Formula, Space group, System, Method, Static SCPH frequency of the lowest zone-center optical mode at 300 K using an MLIP [cm^-1]
Mg2SiO4, Fd-3m, temperature: 300, "PET-OMAD, anharmonic (SCPH), static frequency at 300 K, on a structure that the potential relaxed and DFT didn't", 194
Sn4Ti3HfY8O28, "P2/m, No. 10", temperature: 300, "PET-OMAD, anharmonic (SCPH), static frequency at 300 K, on a structure that the potential relaxed and DFT didn't", -27
WN2, "P6422, No. 181", temperature: 300, "PET-MAD, anharmonic (SCPH), static frequency at 300 K, on a structure that the potential relaxed and DFT didn't", -23